Computed values

Ru3Si2Y [P6/mmm, No. 191], +1% isotropic strain within the (10-10) plane / PBEsol / atomic volume: 15.9 Å^3/atom
YZr7 [Immm, No. 71] / MACE-MPA-0 (machine-learned potential) / atomic volume: 24.2 Å^3/atom
Nb3S4Se4Ti [P3m1, No. 156], at 4.5 GPa / r2SCAN+D3(BJ) / atomic volume: 19.3 Å^3/atom
Nb2MoO8 [Cmm2], -3.6% uniaxial strain along [010] / PET-MAD-S 1.6 (machine-learned potential) / atomic volume: 13.9 Å^3/atom
Se3V2 [C2/m, No. 12], -0.8% axial strain in the [010] direction / r2SCAN+D3(BJ) / atomic volume: 19.3 Å^3/atom
Hf2O8SiTi [P2/m, No. 10], at 9 GPa / PET-MAD-S 1.6 (machine-learned potential) / atomic volume: 10.4 Å^3/atom
InTi2 [Cmcm, No. 63] / MACE-MPA-0 (machine-learned potential) / atomic volume: 18.6 Å^3/atom
Al6OsReU4 [P-3m1, No. 164], +3% axial strain in the [0001] direction / r²SCAN (remark: doubtful) / atomic volume: 19.1 Å^3/atom
GaMnNi2 [P4/mmm, No. 123] / MACE-MPA-0 (machine-learned potential) / atomic volume: 12.4 Å^3/atom
Zn2Cd2SSe2Te [Amm2] / Stillinger-Weber (force field) / atomic volume: 25.8 Å^3/atom
Br2HfS2 [C2/m, No. 12], +3% isotropic strain within the (001) plane / r2SCAN+D3(BJ) / atomic volume: 27.0 Å^3/atom
CHfNTi [P4/mmm, No. 123] / PBEsol / atomic volume: 10.7 Å^3/atom